{"compound": "Hf₄NbC₄ (110)", "space_group": "I4/m", "system": "half a plane of Nb termination above HfC", "method": "DFT-r2SCAN", "work function [eV]": 2.9}
{"compound": "MgHgS2", "space_group": "P3m1", "system": "S vacancy, site 1a at 0 0 0.63", "method": "DFT-HSE06", "transition level above valence band (+2/0) [eV]": 1.06, "transition level below conduction band (+2/0) [eV]": 0.67}
{"compound": "AgCd₂InSe₄", "space_group": "I4̄2m", "method": "r²SCAN+rVV10", "nearest neighbours (In–Se) [Å]": 2.59, "nearest neighbours (Ag–Se) [Å]": 2.64, "nearest neighbours (Cd–Se) [Å]": 2.64}
{"compound": "Ba₃VO₅ (110)", "space_group": "I4/mcm", "system": "2 O termination above Ba₂V₂O₄, from the bulk band edges", "method": "DFT-HSE06", "electron affinity [eV]": 1.9}